LaCoGe (001) in P4/nmm (spin polarization neglected) was studied in r2SCAN meta-GGA, where its surface energy equals 0.39 J/m². Ag16Hg8Ge7RuO32 in P1 was studied in r2SCAN meta-GGA, where its formation energy equals -0.74 eV per atom. Within BEEF-vdW, on RPBE's structures, NbNiB (010) in Cmcm is found to have an adsorption energy of H by BEEF-vdW of -0.56 eV, an adsorption energy of CO by BEEF-vdW of -1.38 eV and an adsorption energy of H less that of CO by BEEF-vdW of 0.82 eV. Within r2SCAN+rVV10, against HSE06's band edges, a ruthenium-for-indium substitution (RuIn) in InAsS4 in I-4 is found to have a defect's donor level, below the conduction-band bottom of 1.68 eV, a defect's acceptor level, above the valence-band top of 1.91 eV and a defect's deepest level, from the nearer band edge of 1.25 eV. Pb4GeTe5 in R-3m was studied in HSE06 hybrid DFT, where its calculated band gap equals 0.97 eV. Within r2SCAN meta-GGA, YV3O9 in C2/c is found to have a bulk modulus of 28 GPa. RaV2O6 in Pnma was studied in r2SCAN meta-GGA, where its shear modulus equals 30 GPa and its Young's modulus equals 75 GPa. Within DFT (PBEsol), TiPd5Si in P4/mmm is found to have a shear modulus of 82 GPa and a Young's modulus of 217 GPa. Within r2SCAN+rVV10, RuAs3O7 in Cmcm is found to have a largest atomic moment of 0.64 μB, a magnetisation of 0.00 T, a size of the spin polarisation at Fermi level of 0.00 % and a lead of parallel spins over the best other order of -40 meV per magnetic atom. PtNb8Se20 in C2/m was studied in r2SCAN+rVV10, where its formation energy equals -0.89 eV per atom. Within the study of a defect (r2SCAN, against HSE06's band edges), interstitial gold (Au_i) in Sn3GeO8 in Immm is found to have a defect's formation energy in mid-gap, under the growth that favours it of 4.30 eV and an interstitial's formation energy in mid-gap, from its element of 4.30 eV. Within DFT (PBEsol), Ba2Sr6Ni in Fm-3m is found to have a density of 3.30 g/cm³, an energy above competing phases of 4 meV/atom and a states at Fermi level of 0.64 per eV per atom. Fe6AlGe (01-18) in R-3m was studied in r2SCAN meta-GGA, where its work function equals 4.71 eV. NiFeV4O12 in P-1 was studied in r2SCAN meta-GGA (remark: the magnetic order is undecided), where its net magnetic moment equals 0.33 μB per atom. Within r2SCAN+rVV10, Ba3SrRu2O9 (021) in C2/c (remark: may be polar) is found to have a surface energy of 1.15 J/m². LiCrTi2N4 in Imma was studied in DFT (PBEsol), where its bulk modulus equals 232 GPa.